In-Ga-Zn oxide (amorphous, 3:1:2 metal atomic ratio), O atom (neighbours Ga at 1.84 Å (which has 4 O), Zn at 2.04 Å (5 O), In at 2.15 Å (6 O), In at 2.39 Å (5 O); 2.96 Å from the defect) at an O vacancy (charge +1; the missing O was bonded to 3 In; nearest metals In at 2.0 Å, In at 2.0 Å, In at 2.2 Å, Ga at 3.5 Å and Zn at 3.7 Å)
functional: r2SCAN meta-GGA
remark: a learned potential made the glass; this form is never the stable one in HSE06
net s spin on the atom (in its PAW sphere): 0.005 electrons
net p spin on the atom (in its PAW sphere): 0.040 electrons

amorphous InGaZnO4 with a low mass density of 4.75 g cm⁻³, In atom (neighbours O at 2.07, 2.07, 2.10, 2.13 and 2.30 Å; nearest metal Zn at 2.82 Å; 2.6 Å from the defect) at an O vacancy holding one H (charge 0; as H on metal; the missing O was bonded to 2 In, 1 Ga and 1 Zn; nearest metals Zn at 2.0 Å, Ga at 2.2 Å, In at 2.6 Å, In at 2.9 Å and Ga at 3.2 Å)
functional: HSE06 on r2SCAN geometries
remark: a learned potential made the glass; this form is never the stable one in HSE06
net s spin on the atom (in its PAW sphere): 0.011 electrons
net p spin on the atom (in its PAW sphere): 0.006 electrons
net d spin on the atom (in its PAW sphere): 0.000 electrons

In-Ga-Zn oxide (amorphous, 1:1:2 metal atomic ratio), Zn atom (neighbours O at 1.94, 1.99, 2.07 and 2.08 Å; H at 1.86 Å; nearest metal Zn at 2.90 Å; 1.86 Å from the defect) at an O vacancy holding two H (charge +1; as two H on metals; the missing O was bonded to 1 Ga and 2 Zn; nearest metals Ga at 1.9 Å, Zn at 2.0 Å, Zn at 2.2 Å, Zn at 3.2 Å and Ga at 3.3 Å)
functional: HSE06 on r2SCAN geometries
remark: a learned potential made the glass; the structure isn't a minimum in HSE06; this form is never the stable one in HSE06
net s spin on the atom (in its PAW sphere): -0.008 electrons
net p spin on the atom (in its PAW sphere): 0.001 electrons
net d spin on the atom (in its PAW sphere): 0.045 electrons

In-Ga-Zn oxide (amorphous, 5:1:3 metal atomic ratio), Zn atom (neighbours O at 1.94, 2.01, 2.03 and 2.14 Å; nearest metal In at 2.71 Å; 2.43 Å from the defect) at an O vacancy holding one H (charge 0; as H on metal; the missing O was bonded to 2 In, 1 Ga and 1 Zn; nearest metals Ga at 2.0 Å, In at 2.1 Å, In at 2.2 Å, Zn at 2.4 Å and In at 3.4 Å)
functional: HSE06 on r2SCAN geometries
remark: a learned potential made the glass; this form is never the stable one in HSE06
net s spin on the atom (in its PAW sphere): 0.014 electrons
net p spin on the atom (in its PAW sphere): 0.030 electrons
net d spin on the atom (in its PAW sphere): 0.020 electrons